Computed values

| Crystal | Space group | System | Functional | Theoretical energy gap [eV] |
|---|---|---|---|---|
| Ti2Nb2WRu3 | I4mm | - | DFT-PBEsol | 0.00 |
| Pd3TeSe5 | R3, no. 146 | fixed Pt3TeSe5 cell | r²SCAN-L | 0.00 |
| La8Pt2Se2TeS3 | C2/m, no. 12 | - | HISS | 0.00 |
| Al6Pd5Ni | Immm, no. 71 | - | DFT-PBEsol | 0.00 |
| BaLa2Ir | R-3m | +1% biaxial strain in the (0001) plane, other dimensions held | DFT-PBEsol | 0.00 |
| V2Mn | I4/mmm | - | LDA (VWN) | 0.00 |
| VS2 | P-6m2, no. 187 | - | DFT (LDA) | 0.00 |
| Ti3Co2Cu | P4/mmm, no. 123 | +1.5% shear deformation between [001] and [100] | DFT (LDA) | 0.00 |